DFT results

orthorhombic RbBiO₃ in Pnma, No. 62 by r²SCAN → ρ 6.47 g/cm³, energy above the convex hull of competing phases 83 meV/atom, cohesive energy of the solid 3.49 eV/atom